When Bi at infinite dilution in orthorhombic PdGe is calculated with r2SCAN, the solution energy of Bi is 0.90 eV, the bismuth solution energy E_sol at saturation is 0.90 eV and the volume change per Bi solute atom is 12.2 Å³.
We ran r2SCAN on a dilute Bi solute in Zr2Mo2C3 (C2/m) and found that its solution energy of Bi is 4.84 eV, its bismuth solution energy E_sol at saturation is 4.84 eV and its volume change per Bi solute atom is 7.4 Å³.
When Bi at infinite dilution in Ta₅NbC₆ (C2/m, No. 12) is calculated with r2SCAN, the solution energy of Bi is 6.34 eV, the bismuth solution energy E_sol at saturation is 6.34 eV and the volume change per Bi solute atom is 9.6 Å³.
We ran r2SCAN on a dilute Bi solute in Ir2B (P63/mmc) and found that its solution energy of Bi is 3.52 eV, its bismuth solution energy E_sol at saturation is 3.61 eV and its volume change per Bi solute atom is 10.2 Å³.
When Bi at infinite dilution in Zr₄C₃ (C2/m, No. 12) is calculated with r2SCAN, the solution energy of Bi is 3.20 eV, the bismuth solution energy E_sol at saturation is 4.21 eV and the volume change per Bi solute atom is 27.6 Å³.
We ran r2SCAN on Bi at infinite dilution in MoB₃ (R3̄m, No. 166) and found that its solution energy of Bi is 7.76 eV, its bismuth solution energy E_sol at saturation is 7.76 eV and its volume change per Bi solute atom is 12.2 Å³.
We ran r2SCAN on Bi at infinite dilution in Rh₇Ir₃ (C2/m, No. 12) and found that its solution energy of Bi is 0.72 eV, its bismuth solution energy E_sol at saturation is 1.10 eV and its volume change per Bi solute atom is 8.2 Å³.
We ran PBEsol on Bi at infinite dilution in Mo₃Si₄ (I4/mmm, No. 139) and found that its solution energy of Bi is 2.84 eV, its bismuth solution energy E_sol at saturation is 2.84 eV and its volume change per Bi solute atom is 12.4 Å³.
When Bi at infinite dilution in MgSi₂₃ (Pm3̄n, No. 223) is calculated with r2SCAN, the solution energy of Bi is 0.74 eV, the bismuth solution energy E_sol at saturation is 1.10 eV and the volume change per Bi solute atom is 2.9 Å³.
We ran r2SCAN on Bi at infinite dilution in Hf₂Ti₂N₃ (C2/m, No. 12) and found that its solution energy of Bi is 5.30 eV, its bismuth solution energy E_sol at saturation is 5.36 eV and its volume change per Bi solute atom is 11.6 Å³.
When a dilute Bi solute in ScTi9N9 (P-1) is calculated with r2SCAN, the solution energy of Bi is 6.92 eV, the bismuth solution energy E_sol at saturation is 7.16 eV and the volume change per Bi solute atom is 12.5 Å³.
When a dilute Bi solute in NiSi (Pmmn) is calculated with r2SCAN, the solution energy of Bi is 3.70 eV, the bismuth solution energy E_sol at saturation is 3.70 eV and the volume change per Bi solute atom is 15.8 Å³.
We ran r2SCAN on Bi at infinite dilution in Ru₃Si (P4/mmm, No. 123) and found that its solution energy of Bi is 1.11 eV, its bismuth solution energy E_sol at saturation is 1.11 eV and its volume change per Bi solute atom is 9.6 Å³.